Simulation summary

Ba4CuZn4 [P42/nmc]
functional: r2SCAN+rVV10
minimum copper–zinc bond distance d_min: 2.63 Å
minimum barium–copper bond distance d_min: 2.96 Å

lithium plutonium chloride LiPu2Cl6 [P21/c, No. 14]
functional: r2SCAN+rVV10
μ_Pu: 5.13 μ_B

SrY2Se3 [Immm]
functional: r2SCAN+rVV10
density of states at the Fermi energy: 0.38 per eV per atom

lithium strontium lanthanum oxide LiSrLaO3 [Pnma, No. 62]
functional: r2SCAN meta-GGA
ΔEf: -3.03 eV atom⁻¹

mercury indium fluoride HgIn3F3 [P21/m, No. 11]
functional: r2SCAN+rVV10
free-carrier plasma frequency: 1.74 eV
RMS Fermi velocity: 2.85 ×10⁵ m/s
product of resistivity and mean free path: 54.7 ×10⁻¹⁶ Ω m²
plasma frequency along the direction where it is lowest: 0.95 eV
largest principal plasma frequency: 2.47 eV
ρ × λ (best axis): 33.4 ×10⁻¹⁶ Ω m²

La4Pt3Ga16 [P4/mmm]
functional: r2SCAN meta-GGA
minimum platinum–gallium bond distance d_min: 2.61 Å
closest Ga–Ga contact distance: 2.62 Å
minimum lanthanum–gallium bond distance d_min: 3.09 Å

barium plutonium fluoride BaPu2F8 [P-1, No. 2]
functional: r2SCAN shifted to the HSE06 gap
index of refraction at 47° to the b-axis for a wavelength of 589 nm: 1.60
refractive index at 589 nm at 23° to the c axis: 1.61
n(589 nm) at 6° from the a axis: 1.63

rubidium thallium cobalt bromide RbTlCo2Br6 [C2/c, No. 15]
functional: r2SCAN+U+rVV10
Vzz(Co): 1.17 ×10²¹ V/m²
(Vxx − Vyy)/Vzz at the Co site: 0.54
magnitude of e²qQ/h at the Co site: 11.8 MHz
highest nuclear quadrupole resonance frequency of cobalt: 2.46 MHz

Sr2Mn(BO3)2 [C2/m]
functional: r2SCAN+U
cell volume per atom: 11.8 Å³/atom

Ta-Rh-In compound Ta3Rh4In [Pmma, No. 51]
functional: r2SCAN meta-GGA
absorptive part of the interband relative permittivity at 3 eV: 18
absorptive part of the interband relative permittivity at 5 eV: 13

yttrium iron palladium carbide Y2FePdC [P4/mmm, No. 123]
functional: r2SCAN meta-GGA
logarithmic derivative of the magnetic moment with respect to volume: 1.06
incompressibility K: 106 GPa

tantalum nickel phosphide TaNi7P2 [I4/mmm, No. 139]
functional: r2SCAN meta-GGA
mean atoms-in-molecules (AIM) basin volume for Ta: 12.8 Å³
mean atoms-in-molecules (AIM) basin volume for Ni: 11.3 Å³
mean atoms-in-molecules (AIM) basin volume for P: 13.2 Å³

manganese sulfide MnS2 [P-3m1, No. 164]
functional: HSE06 hybrid DFT
theoretical min. direct gap: 1.03 eV

lithium manganese chloride Li2MnCl4 [Imma, No. 74]
functional: r2SCAN+U
minimum lithium–chlorine bond distance d_min: 2.36 Å
minimum manganese–chlorine bond distance d_min: 2.50 Å

aluminum sulfide Al2S3 [I41/amd, No. 141]
functional: r2SCAN + SOC
hole-band spin splitting: 0.00 meV
α (VB spin splitting): 0.00 eV Å
CB spin splitting: 0.00 meV
spin-splitting coefficient αCB: 0.00 eV Å

rubidium iron zirconium selenide RbFeZrSe3 [P21/m, No. 11]
functional: r2SCAN+rVV10
minimum iron–selenium bond distance d_min: 2.42 Å
minimum zirconium–selenium bond distance d_min: 2.70 Å
minimum rubidium–selenium bond distance d_min: 3.36 Å